With DFT-r2SCAN, we obtain for ordered BaHf0.5Zr0.5N2 [#129] an incompressibility of 110 GPa. Calculations on ordered BeTe0.25Se0.75 [#160] with r2SCAN+rVV10 yield an incompressibility of 75 GPa.